Calculated properties

We ran DFT-r2SCAN on tetragonal CsCaCl$_{3}$ (P4/mbm, tetragonal) (remark: doubtful) and found that its atomic volume is 31.7 Å³ per atom.